DFT results

## Sn substituting for Ti in amorphous TiB2, mean of the per-site values
PBEsol on r2SCAN geometries results
remark: not checked against measurements; a learned potential made the glass; other atoms move most in some hops; some hops end in hardly any well; some hops differ from the host atom's; sites were chosen for an easy hop of the host's atom
excess activation energy of vacancy-mediated hopping over Ti's own (hop barrier difference less vacancy binding): -1.15 eV